Calculated properties

Q: What does transition-state theory on PBEsol with r2SCAN+rVV10's prefactor give for a single Al adatom at a close-packed step of Cu(100) (remark: the same calculation in r2SCAN+rVV10 missed its lab check on barriers)?
A: The rate per path of hopping on the terrace (25 °C) is 3700 s⁻¹, the rate per path of hopping on the terrace (100 °C) is 270000 s⁻¹, the rate per path of hopping on the terrace (250 °C) is 3.5e+07 s⁻¹ and the rate per path of hopping on the terrace (400 °C) is 5.3e+08 s⁻¹.